1. rocksalt-structured MgO/BeO superlattice with (110) interfaces, 7 and 1 cation planes in turn, stress-free: PBEsol (remark: not checked against measurements) formation energy from 0.875 MgO (rock salt) + 0.125 BeO (wurtzite) 126.2 meV per formula unit